Simulation summary

Formula & Symmetry & Case & Theory & Density of states within about 0.4 eV of the Fermi level [states/eV per atom] & Spin polarisation near the Fermi level [%] & Net spin moment of the cell [μB] & Largest spin moment on one atom [μB] \\
\hline
Cu2MnGaSe4 & I-42m & Ge substituting for Ga, 1 in 4 & mBEEF & 0.343 & 60.63 & 17 & 4.242 \\